Calculated properties

Formula	System	Method	Remark	Result
amorphous GeO2	reaction Ge-O + CH3OH → Ge-OCH3 + H-O of one molecule with one Ge-O bond, at one 1.75 Å bond picked for a low transition state, with the attacked Ge bonded to 4 O, and the leaving O to 2 Ge at an angle of 113° to the bond, before the molecule comes	r2SCAN+rVV10	a learned potential made the glass	Bader atomic charge Q of the attacked germanium centre 2.48 e; Bader charge of the leaving oxygen -1.21 e
GeSe with an amorphous structure	reaction Ge-Ge + H2S → Ge-SH + H-Ge of one molecule with one Ge-Ge bond, at one 2.59 Å bond picked for a low transition state, with the attacked Ge bonded to 3 Se and 1 Ge, and the leaving Ge to 2 Se and 2 Ge at angles of 95°, 100° and 168° to the bond, in the product	r2SCAN+rVV10	a learned potential made the glass; other bonds change too	Bader atomic charge Q of the attacked germanium centre 0.76 e; Bader charge of the leaving germanium 0.82 e; Bader charge on the S atom of the molecule -0.44 e; partial charge (Bader) on the transferred H -0.27 e